Simulation summary

formula	symmetry	functional	result
Fr₂NaAcCl₆	Fm-3m	r²SCAN+rVV10	average electron effective mass 0.37 m₀
Pt₄AgZn₈	Pmm2	DFT (r2SCAN)	⟨q_Bader⟩(Pt) -0.85 e; ⟨q_Bader⟩(Ag) -0.06 e; ⟨q_Bader⟩(Zn) 0.43 e
RbBe₂P₃O₁₀	C2/c	DFT (r2SCAN)	44 component of the elastic stiffness tensor in Voigt notation 30.5 GPa; 55 component of the elastic stiffness tensor in Voigt notation 20.1 GPa; 66 component of the elastic stiffness tensor in Voigt notation 33.2 GPa; 15 component of the elastic stiffness tensor in Voigt notation 6.0 GPa; 25 component of the elastic stiffness tensor in Voigt notation -7.6 GPa; 35 component of the elastic stiffness tensor in Voigt notation -0.6 GPa
K₄NaCuO₂Se	P4/mmm	r²SCAN+rVV10	conduction-band density-of-states effective mass 0.62 m₀; effective density of states in the conduction band at 300 K 1.2e+19 per cm³; energy separation to the next conduction band 1.47 eV; hole effective mass 5.7 m₀; hole DOS effective mass 10 m₀; effective density of states at the valence band edge at 300 K 8.1e+20 per cm³
Mg₃ZrCu₄	R-3m	DFT (r2SCAN)	imaginary part of the interband dielectric function at 3 eV 9.7; imaginary part of the interband dielectric function at 5 eV 8.0
BaCa₁₀Mg₂	Fmmm	DFT (r2SCAN)	imaginary part of the interband dielectric function at 0.5 eV 71; imaginary part of the interband dielectric function at 0.75 eV 35; imaginary part of the interband dielectric function at 1 eV 17; imaginary part of the interband dielectric function at 1.25 eV 9.8; imaginary part of the interband dielectric function at 1.5 eV 6.5; imaginary part of the interband dielectric function at 2 eV 3.5
Sr₂Pd₃Zn₄Ga	P-4m2	DFT (r2SCAN)	Drude plasma frequency 4.75 eV; Fermi velocity v_F (rms) 6.23 ×10⁵ m/s; ρλ 14.6 ×10⁻¹⁶ Ω m²; minimum plasma frequency 4.04 eV; largest principal value of ω_p 5.07 eV; product of resistivity and electron mean free path along the most favourable axis 12.8 ×10⁻¹⁶ Ω m²
TiW₃	P4/mmm	DFT (r2SCAN)	V/N 15.8 Å3/atom
NbVMn₂	P4/mmm	DFT (r2SCAN)	magnetic polarization J 0.29 T; spin polarization at the Fermi level 9 %
YSc2Zr	C2/m	DFT (r2SCAN)	DOS at the Fermi level 1.06 per eV per atom
RbMg₂Cd₂As₃	R-3m	r²SCAN+rVV10	shortest Mg–As bond length 2.59 Å; shortest Cd–As bond length 2.63 Å; shortest Rb–As bond length 3.51 Å
LaSi₂P₆	Cmc2₁	DFT (r2SCAN)	average electron effective mass 1.20 m₀